Simulation summary

According to r²SCAN-D4//rev-vdW-DF2, solid-phase W(C2HF6P)(CO)5 (with C2HF6P given by the SMILES FC(F)(F)PC(F)(F)F) (molecular crystal, space group P-1, 2 formula units per primitive cell) (remark: the same calculation in rev-vdW-DF2 missed its lab check on differences between like compounds) has a static sublimation energy (no vibrations) of 89.3 kJ/mol, a sublimation enthalpy at 298 K of 83.7 kJ/mol and a D4 dispersion part of the static sublimation energy of 53.3 kJ/mol.
According to r²SCAN+rVV10, Hf0.5Zr0.5O2 (polar orthorhombic, Pca2_1) co-doped with Gd on 12.5% and Si on 6.25% of cation sites, with charge-compensating vacancies on 3.12% of the O sublattice (stress-free, one quasi-random Hf13Zr13Gd4Si2O62 cell, uniform polarization reversal with oxygen crossing the cation planes, through Pbcm) (remark: not checked against measurements; a more distorted form of the stress-free polar phase is lower) has a switching barrier of 171.7 meV per formula unit, an energy of the reversed state relative to the start, with the dopants left in place of 32.0 meV per formula unit and a spontaneous polarization (half the charge switched along c) of 71.6 μC/cm².
According to transition-state theory on rev-vdW-DF2//r²SCAN+rVV10, the reaction [C2H2N3]* + Hf(NMe2)4 → NMe2* + [C2H2N3]Hf(NMe2)3 (Hf(NMe2)4 = tetrakis(dimethylamido)hafnium) at a full inhibitor layer of 1,2,4-triazole (bound by triazole + OH* → C2H2N3* + H2O; 3.4 per nm²), less one molecule per cell, on a-SiO2 slab with 4.1 surface OH per nm² (1.45 nm² cell, gas at 10 Pa) (remark: not checked against measurements; one patch of a glass that a learned potential made; the slab has a lower form; with estimated vibrations) has a log10 of the rate constant of the reaction from the adsorbed state in s⁻¹ (250 °C) of 8.7.
According to r²SCAN, Li_{Mg}-V_{Mg} in MgO (magnesium oxide) in Fm-3m (in its lowest form at each charge) (remark: not checked against measurements) has a relaxation volume (charge -1, Fermi level at the valence band top) of 1.1 Å³ and a relaxation volume (charge -1, Fermi level at the conduction band bottom) of -8.7 Å³.
According to GGA-PBEsol, Nb,N-codoped polar orthorhombic ZrO2 (Pca2₁) with Nb on 6.25% of cation sites and N on 3.12% of anion sites (stress-free, one quasi-random Zr30Nb2O62N2 cell, single domain, axis 1 the long one and 3 along the polarization as counted from fluorite) (remark: not checked against measurements) has a piezoelectric constant d33 of -2.1 pm/V, a piezoelectric constant d31 of -3.3 pm/V, a piezoelectric constant d32 of -3.4 pm/V, a piezoelectric constant d15 of -4.2 pm/V, a piezoelectric constant d24 of 10.7 pm/V and a piezoelectric constant d33,f of a clamped film (along c) of -4.22 pm/V.
According to DD-PBE0 on HSE06 geometries, the Zn_{Si} defect in beta-silicon nitride in P6_3/m (charge -1, spin 1/2, about Cs symmetry, nucleus: Si with 4 N at 1.73 to 1.74 Å, 3.34 Å from the atom with the most spin, mean of 2 alike) has a net spin on the atom (in its Voronoi cell) of 0.000 electrons.
At the r²SCAN on r²SCAN+rVV10 geometries level, the reaction Si-H + HF → Si-F + H2 of one molecule with one Si-H bond in hydrogenated amorphous silicon, with 10% H (modelled as H12Si108) (at one 1.5 Å bond picked as typical, with the attacked Si bonded to H at 1.50, Si at 2.35, Si at 2.36 and Si at 2.36 Å, and the leaving H to 1 Si) (remark: barely checked against measurements; a learned potential made the glass; probably about 0.2 eV too low, to judge by coupled cluster on molecules) shows an activation barrier (from the molecule's lowest state beside the bond) of 1.57 eV.
At the r²SCAN level, a Zn atom (bonded to 4 O; 3.90 Å from the defect) at an O vacancy holding two H (charge +2; as one H on metal and a hydroxyl; the missing O was bonded to 1 In, 1 Ga and 2 Zn; nearest metals In at 2.0 Å, Zn at 2.2 Å, Zn at 2.4 Å, Ga at 2.6 Å and Zn at 3.5 Å) in amorphous indium gallium zinc oxide with an atomic ratio of In:Ga:Zn = 1:1:2 (remark: not checked against measurements; a learned potential made the glass; includes a lasting rearrangement of the glass; without the cell's charged background, about 0.2 eV higher per unit of positive charge; with the core hole its sign may differ) shows an initial-state Zn 1s binding-energy shift (relative to its element's mean in the defect-free film) of -0.20 eV and an initial-state Zn 1s binding-energy shift (relative to the same atom without the defect) of 0.13 eV.
According to GGA-PBEsol, adsorbed atomic O on the (111) surface of Rh (rhodium metal) in Fm-3m (unreconstructed, with the B step (close-packed, with a triangular microfacet), on the vicinal (332) surface with terraces 12.3 Å wide, one O per 8.0 Å of step, with O in the terrace's middle, in an fcc hollow, bonded to 3 Rh of the terrace) (remark: converged only to about 0.04 eV) has a change in the work function from the clean surface's of 0.16 eV.
According to r²SCAN-D4/SMD//B3LYP-D4 with no outer waters, the aqueous conversion of [Zn(C7H6N2)(OH)(H2O)2]⁺ (tetrahedral, singlet, ligand bound by 1 ring N, protonated at ring N) to [Zn(C7H6N2)(OH)(H2O)3]⁺ (trigonal bipyramidal, singlet, ligand bound by 1 ring N, protonated at ring N) (balanced by liquid water; ligand, in any protonation state: benzimidazole) (remark: not checked against measurements) has a standard Gibbs energy change at 25 °C of 1.9 kJ/mol.
At the ωB97X-D3(BJ) level, gaseous Ti(CH3O)I3 shows a dipole moment of 3.59 D.
According to HSE06+D3(BJ)//r²SCAN+rVV10, Au_6 cluster on the clean GaN(10-10) surface (unreacted with the surface) (remark: the same calculation in r2SCAN+rVV10 missed its lab check; a larger cell may hold a lower, longer shape) has an energy of the heaped or upright form less the flat-lying form of -0.04 eV.